1. an isolated pair of neutral Si and Hf atoms, lowest electronic state found, head-on collision, by centre-of-mass energy: scalar-relativistic CCSD(T) (remark: not checked against measurements; lacks spin-orbit coupling, which matters here) distance of closest approach (at 30 eV) 1.309 Å, distance of closest approach (at 100 eV) 1.039 Å
2. gas-phase reaction HF + Si(NH2)4 → NH3 + SiF(NH2)3, second reactant: a molecular model of an amino group; surface modeled: silicon nitride: transition-state theory with Eckart tunneling on PW6B95-D3(BJ)//ωB97X-D3(BJ) (remark: not checked against measurements; part of the path wasn't followed, so the barrier may be higher; overstated, as the saddle lies below the reactants) log10 of the rate constant in cm³ molecule⁻¹ s⁻¹ (100 °C, high-pressure limit) -13.7, log10 of the rate constant in cm³ molecule⁻¹ s⁻¹ (200 °C, high-pressure limit) -13.6, log10 of the rate constant in cm³ molecule⁻¹ s⁻¹ (300 °C, high-pressure limit) -13.5, log10 of the rate constant in cm³ molecule⁻¹ s⁻¹ (400 °C, high-pressure limit) -13.4
3. Fe + Te system (two neutral atoms in free space), lowest electronic state found, classical scattering by the repulsive part of the potential, by centre-of-mass energy: scalar-relativistic CCSD(T) (remark: not checked against measurements; less sure, as one determinant describes the pair poorly) momentum-transfer cross section (at 100 eV) 4.48 Å², momentum-transfer cross section (at 300 eV) 2.82 Å², momentum-transfer cross section (at 1000 eV) 1.50 Å², momentum-transfer cross section (at 3000 eV) 0.792 Å²
4. amorphous In-Ga-Zn oxide (In:Ga:Zn = 1:3:2), O atom (neighbours Ga at 1.83 Å (which has 4 O), Ga at 1.84 Å (5 O), Zn at 1.98 Å (4 O); 3.17 Å from the defect) at an O vacancy holding one H (charge +1; as H on metal; the missing O was bonded to 1 In and 2 Ga; nearest metals Ga at 1.8 Å, In at 2.1 Å, Ga at 2.8 Å, Ga at 3.2 Å and Ga at 3.2 Å): HSE06 on r2SCAN geometries (remark: such values missed their lab check; a learned potential made the glass; the sign means little, as η is near 1) quadrupole coupling C_Q of ¹⁷O -4.10 MHz, field-gradient asymmetry η 0.99
5. hexagonal Si2 Ta1 (P6222), vacancy-mediated migration of nickel, on Si's site, paired with a vacancy of Si: optB86b-vdW on r2SCAN geometries (remark: the same calculation in r2SCAN missed its lab check) activation energy of diffusion at a fixed vacancy concentration 1.18 eV
6. AlH2(Me-amd) adsorbed on Al-terminated θ-CuAl2(001), Me-amd: N,N'-dimethylacetamidinate: rev-vdW-DF2 (remark: this method missed its lab check) adsorption energy (negative if bound) -2.18 eV, formation energy (against Al(s), CH4(g), NH3(g) and H2(g)) 1.93 eV
7. aqueous cleavage of the Si-B bond of Si(OH)3-BH3⁻ (a cluster model of boron-doped silicon) by water, 3 further explicit waters, in pure water, direct path with no adduct: LC-ωPBE-D3(BJ)/SMD//B3LYP-D4 (remark: this method missed its lab check) Gibbs energy barrier at 25 °C (largest rise from the reactants or any minimum reached first) 138.3 kJ/mol, log10 of the Eyring rate per bond in s⁻¹ (25 °C, in pure water) -11.4
8. gaseous NEt, name: ethylnitrene: ωB97M-V//ωB97X-D3(BJ) change in the cation's energy on relaxing from the neutral's geometry (the cation is rearranged) -3.61 eV, change in the anion's energy on relaxing from the neutral's geometry -0.08 eV